DFT results

r²SCAN predicts that zinc-blende SiC (3C, F-43m) with 3.12% Sn substitution on the C sublattice (1.5×10²¹ dopants/cm³) (periodically doped with neutral impurities, r2SCAN cell parameters from before doping, excluding SOC) (remark: not checked against measurements) has a calculated host E_g without dopants of 1.720 eV and a calculated eigenvalue gap between occupied and empty bands of the doped system on the k-mesh used of 0.386 eV.
HSE06 on r2SCAN geometries gives a Ga atom (bonded to 4 O; 2.79 Å from the defect) at interstitial H (charge -1; as a hydroxyl; nearest metals Zn at 2.4 Å, In at 2.7 Å, In at 2.8 Å, Ga at 2.8 Å and Ga at 3.0 Å) in a-In–Ga–Zn–O with cation ratio In:Ga:Zn = 1:3:2 (remark: such values missed their lab check; a learned potential made the glass; it may ionize in a larger cell; metals trap two of the electrons, and in HSE06 such forms are almost never as stable as charge +1) a C_Q (e²qQ/h) of ⁷¹Ga of 32.2 MHz.
rev-vdW-DF2 gives the reaction CH3C(CH)NH* → CH3C(CH)N* + H* on Si-terminated CoSi2(111) (remark: not checked against measurements) a reaction energy for separately adsorbed reactants and products of 0.30 eV.
rev-vdW-DF2 gives SiBr₂I₂* → SiBrI₂* + Br* on the Si-terminated (101̄1) surface of hexagonal MoSi₂ (remark: the surface itself rearranges) a silicon-bromine distance in the activated complex (bond being broken) of 2.58 Å, a ν_imag of the transition state (magnitude, slab frozen) of 15 cm⁻¹, a total net Bader charge of the adsorbed species in the TS geometry of -0.38 e and a zero-point vibrational energy correction to the forward reaction barrier of -0.03 eV.
rev-vdW-DF2 gives atomic Cl adsorbed on Ni(111) (remark: this method missed its lab check on binding energies) a Gibbs free energy change on adsorption (harmonic) at 200 °C and 10 Pa of -2.64 eV, a Gibbs free energy change on adsorption (harmonic) at 300 °C and 10 Pa of -2.44 eV and a Gibbs free energy change on adsorption (harmonic) at 400 °C and 10 Pa of -2.23 eV.
CCSD(T) with measured sublimation enthalpies and rev-vdW-DF2's formation energy of the solid gives the reaction Ti(CH3)2Cp2(g) + 3 Al(C2H5)3(g) → Al3Ti(s) + 12/5 CpH(g) + 9 C2H4(g) + 53/10 H2(g) a ΔH_298K for the reaction of 8.17 eV.
transition-state theory on r2SCAN+rVV10 gives tetrakis(tert-butoxo)hafnium adsorbed on amorphous WO3 with 4.1 OH per nm² (a model of tungsten's native oxide) (1.46 nm² cell, gas at 10 Pa) (remark: not checked against measurements; one patch of a glass that a learned potential made) a log10(θ) at adsorption-desorption equilibrium for the intact molecule, 250 °C, reactions ignored of -3.7.
ωB97M-V//r2SCAN+rVV10 predicts that a full inhibitor layer of butylsilane (bound by SiH3(nBu) + H* → SiC4H11* + H2) on amorphous Al2O3 with 7.2 OH per nm² (1.11 nm² cell, 2.7 molecules per nm²) (remark: r2SCAN+rVV10 missed its lab check on layers' densities and losses; one patch of a glass that a learned potential made; sensitive to the site; the slab has a lower form) has an average energy change of the reaction per molecule of -1.48 eV and an adsorption reaction energy of the weakest-bound molecule in the layer (negative = exothermic) of -1.24 eV.
r2SCAN+rVV10//rev-vdW-DF2 gives the step in which surface-bound cyclopentadienyl reacts with one O adatom to leave the CCHCHCHCH ring and OH bound to Ru(0001) (remark: not checked against measurements) a reaction energy for separately adsorbed reactants and products of 1.09 eV.
RPBE//r2SCAN+rVV10 gives the etch step (*O)2Si(OH)2 + HF(g) + NH3(g) → (*O)SiF(OH)2 + *OH + NH3(g) (HF breaking the Si-O back bond, with NH3 as the proton's relay) on α-quartz SiO2(0001) with 9.7 geminal silanols per nm² (1.44 nm² cell) (remark: r2SCAN+rVV10 missed its lab check on barriers; a lower path may exist) a ΔE‡ relative to the adsorbed state of 2.01 eV, an E_TS − E_separated reactants of 1.25 eV and an energy barrier of the back reaction from an intermediate of 0.69 eV.
HSE06 on r2SCAN geometries gives an O atom (bonded to 3 In and 1 Zn at 2.13 to 2.25 Å) in amorphous In-Ga-Zn oxide (In:Ga:Zn = 10:1:1) (defect-free, quenched sample 1) (remark: such values missed their lab check; a learned potential made the glass) a ¹⁷O quadrupole coupling C_Q (eQV_zz/h) of 2.05 MHz.
one-shot HSE06 on r2SCAN+rVV10 orbitals and geometries gives a free-standing (101) slab of polar orthorhombic (Pca21) ZrO₂ with 8 cation layers (polar axis c, with 1 × (O²⁻ added on the positive face and O²⁻ taken off on the negative face) per 37 Å² cell) (remark: this method missed its lab check; the k-mesh can miss a band edge) an ionisation energy I from bulk E_v at the surface with positive bound charge of 7.50 eV and an E_vac − E_VBM(bulk) at the negative polar surface of 6.29 eV.